Calculations on Br6 Cs1 U1 (R-3m) with r2SCAN+U yield a first-neighbor distance r(U–Br) of 2.69 Å and a first-neighbor distance r(Cs–Br) of 3.93 Å. With r2SCAN, we obtain for Mn5Rh6Sb (Immm) a computed band gap including spin-orbit coupling of 0.00 eV. Calculations on Ba1 Ga2 Te4 (Cccm) with r2SCAN+rVV10 shifted to the HSE06 gap yield a long-wavelength refractive index of 2.75, an electronic dielectric constant of 7.59, an optical constant n at 589 nm of 3.17, a long-wavelength Δn of 0.273, a birefringence (λ = 589 nm) of 0.364 and a direct-transition absorption onset at α = 1 × 10⁴ cm⁻¹ of 2.40 eV. Calculations on Ag2 Cr3 S8 Ta1 (Pm) with r2SCAN yield a DOS(E_F) (with SOC) of 0.21 per eV per atom. With r2SCAN+rVV10, we obtain for La6 P2 S1 Se3 (C2/m) a spectral width of the hyperbolic regime of 0.00 eV and an average interband ε₂ between 800 and 2500 nm of 8.0. Calculations on SnTa3S8 (P63mc) with HSE06 yield a computed band gap E_g of 0.00 eV. Calculations on Pd3Pt2Zn3 (Immm) with r2SCAN yield an ε_2^inter(0.5 eV) of 71, an ε_2^inter(0.75 eV) of 46, an ε_2^inter(1 eV) of 27, an ε_2^inter(1.25 eV) of 22, an ε_2^inter(1.5 eV) of 22 and an ε_2^inter(2 eV) of 22. Calculations on Ge1 Mn1 Na2 S4 (I-4) with HSE06 yield a computed smallest valence-to-conduction band separation at the same k-point of 3.26 eV. Calculations on K1 Rb1 S1 (Pnma) with r2SCAN+rVV10 yield a first-neighbor distance r(K–S) of 3.11 Å and a first-neighbor distance r(Rb–S) of 3.36 Å. With r2SCAN+rVV10, we obtain for C17H17BrClNO3 (P-1) a mean C Bader volume of 9.6 Å³, a mean H Bader volume of 6.1 Å³, a mean O Bader volume of 15.9 Å³, a mean N Bader volume of 13.4 Å³, a mean Br Bader volume of 35.0 Å³ and a mean Cl Bader volume of 30.6 Å³. With r2SCAN, we obtain for RbNaPbO3 (C2/c) an effective mass of electrons along the crystallographic c axis of 0.39 m_0, an effective mass of electrons along the crystallographic b axis of 0.46 m_0 and an electron effective mass perpendicular to the bc plane of 0.48 m_0. Calculations on NaTl2Cr3F12 (C2/m) with r2SCAN+U yield an effective mass of electrons along the crystallographic b axis of 2.1 m_0 and a conduction-band effective mass along a of 42 m_0. With r2SCAN+rVV10, we obtain for Bi1 Cl6 Cs2 K1 (P2_1/c) an electric field gradient V_zz at Cs of 2.89 ×10²¹ V/m², an asymmetry parameter of the electric field gradient at Cs of 0.72, an unsigned quadrupole coupling constant (QCC) of Cs of 0.240 MHz, a highest-frequency Cs NQR line of 0.049 MHz, an electric field gradient V_zz at K of -0.32 ×10²¹ V/m² and an asymmetry parameter of the electric field gradient at K of 0.52. With r2SCAN, we obtain for BaSm2PtO5 (P4/mbm) an elastic constant C11 of 214 GPa, an elastic constant C12 of 114 GPa, an elastic constant C13 of 91.2 GPa, an elastic constant C33 of 272 GPa, an elastic constant C44 of 52.6 GPa and an elastic constant C66 of 78.8 GPa. Calculations on 121Sb Mössbauer spectroscopy of P2 Rb1 S6 Sb1 (P2_1) with r2SCAN+rVV10 yield a Sb Mössbauer isomer shift with respect to InSb of -6.75 mm/s, a quadrupole coupling eQV_zz at the Sb site of 6.40 mm/s, an electric field gradient V_zz at Sb of -14.6 ×10²¹ V/m² and an asymmetry parameter of the electric field gradient at Sb of 0.16. With r2SCAN+U, we obtain for NaMn2H2Si3BO11 (P-1) a B/G of 1.82, a longitudinal acoustic velocity of 6.78 km s⁻¹, a v_t of 3.82 km s⁻¹, an average sound speed v_avg of 4.25 km s⁻¹, a Debye temperature T_D of 576 K and a minimum lattice thermal conductivity of 1.7 W/m·K.